Task: estimate the r2SCAN+rVV10, averaged at 300 K result for Ga4P4Se3S13 (space group P1, triclinic).
Answer: average effective mass of holes 1.27 m_0

Task: estimate the r2SCAN, averaged at 300 K result for CsBa2Nb3O10 (space group P4/mmm, tetragonal).
Answer: average effective mass of holes 1.97 m_0

Task: estimate the r2SCAN, averaged at 300 K result for PbCrSe2 (space group Cmcm, orthorhombic).
Answer: average effective mass of holes 0.91 m_0

Q: What does r2SCAN+rVV10, averaged at 300 K give for chalcopyrite LiInTe2?
A: The average effective mass of holes is 0.71 m_0.

Q: What does r2SCAN+rVV10, averaged at 300 K give for Ag3VO4 (space group I-42m)?
A: The average effective mass of holes is 1.76 m_0.

Task: estimate the r2SCAN+rVV10, averaged at 300 K result for In2Te3Se2 (space group Cmc21).
Answer: average effective mass of holes 0.42 m_0

Q: What does r2SCAN+D4, averaged at 300 K give for grumiplucite (Bi2HgS4)?
A: The average effective mass of holes is 0.64 m_0.

Task: estimate the a calculation of effective masses (r2SCAN on HSE06's structure, without spin-orbit coupling) result for CsZnBO3 (space group P213, cubic).
Answer: average effective mass of holes 5.97 m_0, electron effective mass for density of states calculations 0.44 m_0, m*_e along the lightest axis 0.45 m_0, electron effective mass in the heaviest direction 0.45 m_0, vertical energy gap from the conduction band edge to the next band up 2.09 eV and hole density-of-states effective mass 17.67 m_0

Task: estimate the r2SCAN, averaged at 300 K result for LuAsO4 (space group I41/a, tetragonal).
Answer: average effective mass of holes 3.38 m_0

Q: What does r2SCAN+D4, averaged at 300 K give for Ga4P3SCl (space group Pca21)?
A: The average effective mass of holes is 0.68 m_0.

Task: estimate the a calculation of effective masses (r2SCAN on HSE06's structure, without spin-orbit coupling) result for InAlTeO6 (space group P312, trigonal).
Answer: average effective mass of holes 5.29 m_0, electron effective mass for density of states calculations 0.30 m_0, m*_e along the lightest axis 0.30 m_0, electron effective mass in the heaviest direction 0.31 m_0, vertical energy gap from the conduction band edge to the next band up 4.53 eV and hole density-of-states effective mass 22.10 m_0

Q: What does r2SCAN+rVV10, averaged at 300 K give for BaSnTe2 (space group R-3m, rhombohedral)?
A: The average effective mass of holes is 0.56 m_0.

Q: What does r2SCAN+rVV10, averaged at 300 K give for ZnAlSbSe (space group Pmm2, orthorhombic)?
A: The average effective mass of holes is 0.32 m_0.

Q: What does r2SCAN+rVV10, averaged at 300 K give for FeGa4As4Se (space group Cm, monoclinic)?
A: The average effective mass of holes is 0.56 m_0.

Q: What does r2SCAN+rVV10, averaged at 300 K give for TlCuI2 (space group I-4m2, tetragonal)?
A: The average effective mass of holes is 1.31 m_0.

Q: What does PBE, averaged at 300 K give for FeP4 (space group C2/c, monoclinic)?
A: The average effective mass of holes is 0.60 m_0.

Q: What does r2SCAN+rVV10, averaged at 300 K give for Zn2AlPS2 (space group Imm2)?
A: The average effective mass of holes is 0.56 m_0.

Q: What does r2SCAN, averaged at 300 K give for Cu6SnWSe8 (space group F-43m, cubic)?
A: The average effective mass of holes is 0.95 m_0.

Q: What does r2SCAN, averaged at 300 K give for CaSnTeO6 (space group P312, trigonal)?
A: The average effective mass of holes is 5.47 m_0.

Q: What does r2SCAN+rVV10, averaged at 300 K give for SbI3Cl8 (space group P-1, triclinic)?
A: The average effective mass of holes is 3.37 m_0.

Q: What does r2SCAN+rVV10, averaged at 300 K give for AlGe2HTe (space group P3m1)?
A: The average effective mass of holes is 0.46 m_0.

Q: What does r2SCAN, averaged at 300 K give for PbMoO4 (space group Cmcm, orthorhombic)?
A: The average effective mass of holes is 1.52 m_0.

Task: estimate the r2SCAN, averaged at 300 K result for NaMn2SbS (space group P4mm).
Answer: average effective mass of holes 0.48 m_0

Task: estimate the r2SCAN+rVV10, averaged at 300 K result for Ag2ZnTeI2 (space group Pmn21).
Answer: average effective mass of holes 0.68 m_0

Task: estimate the r2SCAN, averaged at 300 K result for Y3InO6 (space group Ia-3, cubic).
Answer: average effective mass of holes 9.00 m_0

Task: estimate the r2SCAN, averaged at 300 K result for Tl2HgGeS4 (space group I-42m, tetragonal).
Answer: average effective mass of holes 0.96 m_0

Task: estimate the r2SCAN+rVV10, averaged at 300 K result for InBr (space group I41/amd).
Answer: average effective mass of holes 0.38 m_0

Task: estimate the r2SCAN+D4, averaged at 300 K result for ZnWO2Cl4 (space group Cm, monoclinic).
Answer: average effective mass of holes 2.70 m_0

Q: What does r2SCAN+rVV10, averaged at 300 K give for HgAl2O4 (space group Fd-3m, cubic)?
A: The average effective mass of holes is 1.15 m_0.

Task: estimate the r2SCAN+rVV10, averaged at 300 K result for Li10AuN3 (space group P-6m2, hexagonal).
Answer: average effective mass of holes 1.55 m_0

Q: What does r2SCAN+rVV10, averaged at 300 K give for NaCrTe2 (space group P-3m1)?
A: The average effective mass of holes is 0.83 m_0.

Q: What does r2SCAN, averaged at 300 K give for GaSi2P (space group Pmm2, orthorhombic)?
A: The average effective mass of holes is 0.39 m_0.